With r²SCAN+rVV10, we obtain for bis(ethylcyclopentadienyl)ruthenium adsorbed on a full inhibitor layer of acetylacetone (enol) (bound by Hacac → C5H7O2* + ½ H2; 2.5 per nm²) on bare (0001) face of ruthenium (A = 1.57 nm² per cell) a shortest distance from the molecule's H to an inhibitor's O of 2.42 Å, a height of the precursor's Ru above the undisturbed layer's top heavy atom of 0.5 Å and a net Bader charge of the adsorbed molecule of -0.01 e.
With r²SCAN+rVV10, we obtain for (cyclopentadienyl)tris(dimethylamido)hafnium adsorbed on a full inhibitor layer of acetic acid (bound by AcOH + OH* → C2H3O2* + H2O; 3.4 per nm²) on a-SiO2 with a surface OH coverage of 4.1 per nm² (A = 1.45 nm² per cell) (remark: one patch of a glass that a learned potential made; the slab has a lower form) a shortest distance from the molecule's H to an inhibitor's O of 2.41 Å, a height of the precursor's Hf above the undisturbed layer's top heavy atom of 1.4 Å and a net Bader charge of the adsorbed molecule of 0.03 e.